We ran HSE06 on a (11-20) slab of rhombohedral BaLaNO (space group R3m) (9.4 Å film) and found that its mean distance to the closest neighbouring atom is 2.338 Å, its film thickness measured between the outermost atomic centers is 7.709 Å and its minimum nearest-neighbour distance is 2.158 Å.

When a (1 0 0) slab of tetragonal FePtNi2 (space group I4/mmm) (5.5 Å film) is calculated with PBEsol, the mean distance to the closest neighbouring atom is 2.497 Å, the film thickness measured between the outermost atomic centers is 3.623 Å and the minimum nearest-neighbour distance is 2.468 Å.

We ran r2SCAN+D3(BJ) on an isolated sheet of monoclinic In3GaSe4 (space group Pm) (1 layer) and found that its mean distance to the closest neighbouring atom is 2.571 Å, its z_max − z_min of the atomic positions is 5.322 Å, its cell length a is 3.944 Å and its b-axis length is 6.846 Å.

We ran HSE06 on a (1 1 0) slab of monoclinic ScCuSSe (space group C2/m) (10.7 Å film) and found that its mean distance to the closest neighbouring atom is 2.356 Å, its film thickness measured between the outermost atomic centers is 10.02 Å and its minimum nearest-neighbour distance is 2.254 Å.

We ran r2SCAN on the (100) surface of K2PtSb2 (space group Cmcm) (10.3 Å film) and found that its mean distance to the closest neighbouring atom is 2.918 Å, its film thickness measured between the outermost atomic centers is 9.695 Å and its minimum nearest-neighbour distance is 2.650 Å.

When a (1 0 0) slab of orthorhombic CaCu2O3 (space group Pmmn) (8.1 Å film) is calculated with r2SCAN, the mean distance to the closest neighbouring atom is 1.914 Å, the film thickness measured between the outermost atomic centers is 6.229 Å and the minimum nearest-neighbour distance is 1.803 Å.

We ran r2SCAN+D3(BJ) on an isolated sheet of monoclinic HfPtS4 (space group C2/m) (1 layer) and found that its mean distance to the closest neighbouring atom is 2.439 Å, its z_max − z_min of the atomic positions is 3.071 Å, its cell length a is 3.580 Å and its b-axis length is 12.01 Å.

When the (10-11) surface of ilmenite-type ZnSnO3 (space group R-3) (8.7 Å film) is calculated with HSE06, the mean distance to the closest neighbouring atom is 1.977 Å, the film thickness measured between the outermost atomic centers is 8.627 Å and the minimum nearest-neighbour distance is 1.893 Å.

When the (100) surface of HfTiNiSi2 (space group I-4m2) (5.7 Å film) is calculated with r2SCAN, the mean distance to the closest neighbouring atom is 2.450 Å, the film thickness measured between the outermost atomic centers is 4.529 Å and the minimum nearest-neighbour distance is 2.299 Å.

We ran PBEsol on a (1 1 0) slab of orthorhombic MgTbNi (space group Cmcm) (10.4 Å film) and found that its mean distance to the closest neighbouring atom is 2.639 Å, its film thickness measured between the outermost atomic centers is 9.715 Å and its minimum nearest-neighbour distance is 2.481 Å.

We ran PBEsol on a (0 1 0) slab of monoclinic IrCo5 (space group Cm) (5.1 Å film) and found that its mean distance to the closest neighbouring atom is 2.376 Å, its film thickness measured between the outermost atomic centers is 3.811 Å and its minimum nearest-neighbour distance is 2.327 Å.

When a (0 0 1) slab of orthorhombic ScAsSe (space group Pnma) (13.6 Å film) is calculated with HSE06, the mean distance to the closest neighbouring atom is 2.605 Å, the film thickness measured between the outermost atomic centers is 12.70 Å and the minimum nearest-neighbour distance is 2.500 Å.